Simulation summary

With hybrid DFT (HSE06), we obtain for a thin (110)-oriented layer of Fe2CuAl3 (about 8 Å thick, with Au for the outermost Cu) a magnetization M of 0.80 μB/atom.

Calculations on Ti3FeCoIr (space group I4/mmm) with DFT (r2SCAN) yield a magnetization M of 0.28 μB/atom.

With DFT (PBEsol), we obtain for the (001) surface of NiAu (space group P4/nmm) (20.8 Å film) a magnetization M of 0.24 μB/atom.

Calculations on the (110) facet of GdPdBi (space group F-43m) (4.7 Å film) with PBEsol+SOC yield a magnetization M of 2.31 μB/atom.

Calculations on Mn2CoNi (space group I-4m2) with DFT (r2SCAN) (remark: doubtful: it relaxed to a cell whose proportions differ from the given one's by over 8%) yield a magnetization M of 2.41 μB/atom.

With DFT-LDA, we obtain for the (0001) facet of chrome carbide (Cr3C2) (space group R-3c) (4.5 Å film) a magnetization M of 0.31 μB/atom.

With HISS, we obtain for a 2D sheet of CoC4N2H8O4 (space group C2/m) (2 layers) a magnetization M of 0.16 μB/atom.

Calculations on orthorhombic thulium manganite with HSEsol yield a magnetization M of 1.20 μB/atom.

With hybrid DFT (HSE06), we obtain for the (010) facet of double perovskite Ca2CrSbO6 (11.0 Å film) a magnetization M of 0.20 μB/atom.

Calculations on the (100) facet of Ni4Au3 (space group I4/mmm) (5.5 Å film) with DFT (r2SCAN) yield a magnetization M of 0.49 μB/atom.

Calculations on the (11-20) facet of vanadium(III) sulfide (V2S3) (space group R-3c) (11.2 Å film) with DFT (PBEsol) (remark: doubtful) yield a magnetization M of 0.05 μB/atom.

Calculations on TaMn2S6 (space group C2/m) with DFT (r2SCAN) (remark: doubtful: the k-mesh, or the interpolation on it, may be too coarse) yield a magnetization M of 0.65 μB/atom.